Compound; Symmetry; Case; Theory; Remark; Result
zinc-blende boron monophosphide; -; Asᵢ; DFT-HSE06; "a lower state may be missing; not converged with the cell's size; this method missed its lab check on levels"; "zero-phonon line for hole capture in charge state -1 1.17 eV; d_FC (hole capture, initial charge state -1) 0.20 eV; ⟨ħω⟩ (h⁺ capture, initial q = -1) 53 meV; lower bound on the HR factor for hole capture at charge -1 3.9; ΔE_b (classical, nonradiative hole capture, q = -1) 1.15 eV; photoluminescence peak energy for radiative recombination of a valence-band hole with the defect in charge state -1 0.97 eV"
gallium(III) nitride; -; Si_N; DFT-HSE06; not checked against measurements; "zero-phonon line for hole capture in charge state -1 1.73 eV; d_FC (hole capture, initial charge state -1) 0.49 eV; ⟨ħω⟩ (h⁺ capture, initial q = -1) 63 meV; lower bound on the HR factor for hole capture at charge -1 7.8; ΔE_b (classical, nonradiative hole capture, q = -1) 0.79 eV; photoluminescence peak energy for radiative recombination of a valence-band hole with the defect in charge state -1 1.24 eV"
MgZn7Se8; F-43m; Zr on Mg's site, an ordered alloy; DD-RSH-CAM; -; "zero-phonon line for hole capture in charge state +1 1.73 eV; d_FC (hole capture, initial charge state +1) 0.33 eV; ⟨ħω⟩ (h⁺ capture, initial q = +1) 26 meV; lower bound on the HR factor for hole capture at charge +1 12.6; ΔE_b (classical, nonradiative hole capture, q = +1) 1.51 eV; photoluminescence peak energy for radiative recombination of a valence-band hole with the defect in charge state +1 1.41 eV"
gallium(III) arsenide; -; K_Ga; DFT-HSE06; a charge may not be stable; zero-phonon line for hole capture in charge state -2 0.73 eV
cubic yttrium(III) oxide; -; Kᵢ; DD-RSH-CAM; "the carriers may be the host's own; a lower state may be missing; this method missed its lab check on levels"; "zero-phonon line for hole capture in charge state 0 5.84 eV; d_FC (hole capture, initial charge state 0) 1.33 eV; ⟨ħω⟩ (h⁺ capture, initial q = 0) 53 meV; lower bound on the HR factor for hole capture at charge 0 25.2; ΔE_b (classical, nonradiative hole capture, q = 0) 3.84 eV; photoluminescence peak energy for radiative recombination of a valence-band hole with the defect in charge state 0 4.52 eV"
α-quartz silicon dioxide; P3₂21; Nᵢ; DFT-HSE06; "a lower state may be missing; this method missed its lab check on levels"; "zero-phonon line for hole capture in charge state -1 4.76 eV; d_FC (hole capture, initial charge state -1) 2.46 eV; ⟨ħω⟩ (h⁺ capture, initial q = -1) 84 meV; ΔE_b (classical, nonradiative hole capture, q = -1) 0.54 eV; photoluminescence peak energy for radiative recombination of a valence-band hole with the defect in charge state -1 2.31 eV; free-to-bound emission linewidth at room temperature (hole capture in charge state -1) 1.11 eV"
rhombohedral IGZO; R3m; W_Zn; DD-RSH-CAM; -; "zero-phonon line for hole capture in charge state +3 3.10 eV; d_FC (hole capture, initial charge state +3) 1.33 eV; ⟨ħω⟩ (h⁺ capture, initial q = +3) 81 meV; lower bound on the HR factor for hole capture at charge +3 16.4; ΔE_b (classical, nonradiative hole capture, q = +3) 0.58 eV; photoluminescence peak energy for radiative recombination of a valence-band hole with the defect in charge state +3 1.76 eV"
monoclinic Al₇BN₈; Cm; H_N, ordered alloy structure, 2a position with a local environment of 1 B and 3 Al, site–neighbour distances averaging 1.83 Å; r2SCAN with HSE06 band edges; -; "ZPL position for electron capture by a center of charge +1 2.60 eV; E_rel (e⁻ capture at q = +1) 1.08 eV; average vibrational quantum for electron capture by a centre of charge +1 129 meV; HR factor S, lower limit (e⁻ capture, charge state +1) 8.3; configuration-coordinate crossing-point barrier for electron capture by the +1 charge state 0.54 eV; photoluminescence linewidth at room temperature for recombination of a conduction-band electron with the defect in charge state +1 0.89 eV"
sinoite (disilicon dinitride oxide); -; Al_Si; DFT-HSE06; "a lower state may be missing; not checked against measurements"; "ZPL position for electron capture by a center of charge 0 5.85 eV; E_rel (e⁻ capture at q = 0) 1.07 eV; average vibrational quantum for electron capture by a centre of charge 0 95 meV; HR factor S, lower limit (e⁻ capture, charge state 0) 11.3; configuration-coordinate crossing-point barrier for electron capture by the 0 charge state 5.30 eV; PL band maximum ħω_max for radiative capture of a CBM electron in charge state 0 4.77 eV"
2H-MoS2; P63/mmc; interstitial C; DD-RSH-CAM; "a lower state may be missing; this method missed its lab check on levels"; "zero-phonon line for hole capture in charge state -1 0.74 eV; d_FC (hole capture, initial charge state -1) 0.54 eV; ⟨ħω⟩ (h⁺ capture, initial q = -1) 26 meV; lower bound on the HR factor for hole capture at charge -1 20.5; ΔE_b (classical, nonradiative hole capture, q = -1) 0.02 eV"
monoclinic ordered Sc₀.₁₂₅Al₀.₈₇₅N; Cm; Ru_Sc, alloy with an ordered atomic arrangement; r2SCAN with HSE06 band edges; -; "zero-phonon line for hole capture in charge state 0 3.22 eV; d_FC (hole capture, initial charge state 0) 0.69 eV; ⟨ħω⟩ (h⁺ capture, initial q = 0) 79 meV; lower bound on the HR factor for hole capture at charge 0 8.8; ΔE_b (classical, nonradiative hole capture, q = 0) 2.32 eV; free-to-bound emission linewidth at room temperature (hole capture in charge state 0) 0.58 eV"
HfSiO4; I41/amd; Zr on Hf's site; DD-RSH-CAM; -; "zero-phonon line for hole capture in charge state -1 7.47 eV; d_FC (hole capture, initial charge state -1) 1.00 eV; ⟨ħω⟩ (h⁺ capture, initial q = -1) 94 meV; lower bound on the HR factor for hole capture at charge -1 10.5; ΔE_b (classical, nonradiative hole capture, q = -1) 10.55 eV; photoluminescence peak energy for radiative recombination of a valence-band hole with the defect in charge state -1 6.48 eV"
t-zirconium oxide; -; Pdᵢ; DD-RSH-CAM; "a lower state may be missing; this method missed its lab check on levels"; "zero-phonon line for hole capture in charge state +1 3.48 eV; d_FC (hole capture, initial charge state +1) 1.66 eV; ⟨ħω⟩ (h⁺ capture, initial q = +1) 55 meV; lower bound on the HR factor for hole capture at charge +1 30.0; ΔE_b (classical, nonradiative hole capture, q = +1) 0.50 eV; photoluminescence peak energy for radiative recombination of a valence-band hole with the defect in charge state +1 1.82 eV"
tetragonal barium titanium oxide; -; Hᵢ; DD-RSH-CAM; "the perfect host is probably unstable at 0 K; a lower state may be missing; this method missed its lab check on levels"; "zero-phonon line for hole capture in charge state 0 3.65 eV; d_FC (hole capture, initial charge state 0) 0.92 eV; ⟨ħω⟩ (h⁺ capture, initial q = 0) 86 meV; lower bound on the HR factor for hole capture at charge 0 10.7; ΔE_b (classical, nonradiative hole capture, q = 0) 2.04 eV; photoluminescence peak energy for radiative recombination of a valence-band hole with the defect in charge state 0 2.74 eV"
C; Fd-3m; interstitial Ag; DD-RSH-CAM; "a lower state may be missing; not converged with the cell's size; this method missed its lab check on levels"; "ZPL position for electron capture by a center of charge +1 3.18 eV; E_rel (e⁻ capture at q = +1) 0.69 eV; average vibrational quantum for electron capture by a centre of charge +1 60 meV; configuration-coordinate crossing-point barrier for electron capture by the +1 charge state 2.24 eV; PL band maximum ħω_max for radiative capture of a CBM electron in charge state +1 2.49 eV; photoluminescence linewidth at room temperature for recombination of a conduction-band electron with the defect in charge state +1 0.53 eV"
rutile SnO2; P42/mnm; Co on Sn's site; r2SCAN with HSE06 band edges; this method missed its lab check on levels; "ZPL position for electron capture by a center of charge +1 2.04 eV; E_rel (e⁻ capture at q = +1) 0.51 eV; average vibrational quantum for electron capture by a centre of charge +1 71 meV; HR factor S, lower limit (e⁻ capture, charge state +1) 7.1; configuration-coordinate crossing-point barrier for electron capture by the +1 charge state 1.15 eV; photoluminescence linewidth at room temperature for recombination of a conduction-band electron with the defect in charge state +1 0.48 eV"
α-germanium monotelluride; -; Ta_Ge; DFT-HSE06; this method missed its lab check on levels; "ZPL position for electron capture by a center of charge +1 0.44 eV; E_rel (e⁻ capture at q = +1) 0.08 eV; PL band maximum ħω_max for radiative capture of a CBM electron in charge state +1 0.36 eV; photoluminescence linewidth at room temperature for recombination of a conduction-band electron with the defect in charge state +1 0.15 eV"
4H-SiC; P63mc; interstitial Ni; DFT-HSE06; "a lower state may be missing; this method missed its lab check on levels"; "ZPL position for electron capture by a center of charge +1 2.46 eV; E_rel (e⁻ capture at q = +1) 0.39 eV; average vibrational quantum for electron capture by a centre of charge +1 91 meV; HR factor S, lower limit (e⁻ capture, charge state +1) 4.3; configuration-coordinate crossing-point barrier for electron capture by the +1 charge state 2.73 eV; PL band maximum ħω_max for radiative capture of a CBM electron in charge state +1 2.07 eV"
ferroelectric lithium metatantalate; -; Clᵢ; r2SCAN with HSE06 band edges; a lower state may be missing; "ZPL position for electron capture by a center of charge 0 3.23 eV; E_rel (e⁻ capture at q = 0) 1.79 eV; average vibrational quantum for electron capture by a centre of charge 0 48 meV; HR factor S, lower limit (e⁻ capture, charge state 0) 36.8; configuration-coordinate crossing-point barrier for electron capture by the 0 charge state 0.29 eV; photoluminescence linewidth at room temperature for recombination of a conduction-band electron with the defect in charge state 0 0.81 eV"
monoclinic arsenic(III) selenide; -; Cuᵢ; DD-RSH-CAM; "a lower state may be missing; a charge may not be stable; this method missed its lab check on levels"; "ZPL position for electron capture by a center of charge +2 1.92 eV; E_rel (e⁻ capture at q = +2) 0.22 eV; PL band maximum ħω_max for radiative capture of a CBM electron in charge state +2 1.70 eV; photoluminescence linewidth at room temperature for recombination of a conduction-band electron with the defect in charge state +2 0.26 eV"
wurtzite cadmium(II) selenide; -; Cᵢ; r2SCAN+rVV10 with HSE06 band edges; a lower state may be missing; "zero-phonon line for hole capture in charge state 0 1.00 eV; d_FC (hole capture, initial charge state 0) 0.40 eV; ⟨ħω⟩ (h⁺ capture, initial q = 0) 42 meV; ΔE_b (classical, nonradiative hole capture, q = 0) 0.22 eV; free-to-bound emission linewidth at room temperature (hole capture in charge state 0) 0.37 eV"
rutile TiO2; P42/mnm; Cu on Ti's site; DD-RSH-CAM; this method missed its lab check on levels; "ZPL position for electron capture by a center of charge -1 3.06 eV; E_rel (e⁻ capture at q = -1) 1.02 eV; average vibrational quantum for electron capture by a centre of charge -1 83 meV; HR factor S, lower limit (e⁻ capture, charge state -1) 12.2; configuration-coordinate crossing-point barrier for electron capture by the -1 charge state 1.03 eV; PL band maximum ħω_max for radiative capture of a CBM electron in charge state -1 2.05 eV"
B-niobia; -; Mg_Nb; DD-RSH-CAM; -; "ZPL position for electron capture by a center of charge -2 2.69 eV; E_rel (e⁻ capture at q = -2) 2.12 eV; average vibrational quantum for electron capture by a centre of charge -2 56 meV; HR factor S, lower limit (e⁻ capture, charge state -2) 37.5; configuration-coordinate crossing-point barrier for electron capture by the -2 charge state 0.04 eV"
FeSi-type ruthenium monosilicide; -; Crᵢ; DFT-HSE06; "an unsure finite-size correction; a lower state may be missing; a charge may not be stable; this method missed its lab check on levels"; "ZPL position for electron capture by a center of charge +3 0.48 eV; E_rel (e⁻ capture at q = +3) 0.08 eV; average vibrational quantum for electron capture by a centre of charge +3 25 meV; HR factor S, lower limit (e⁻ capture, charge state +3) 3.2; configuration-coordinate crossing-point barrier for electron capture by the +3 charge state 0.49 eV; PL band maximum ħω_max for radiative capture of a CBM electron in charge state +3 0.40 eV"